Within r²SCAN+rVV10, K2Ti5O8N2 [C2/m] is found to have a mass per unit volume of 3.81 g/cm3.
NaSrN [P-62m] was studied in r²SCAN, where its K_0 equals 59 GPa.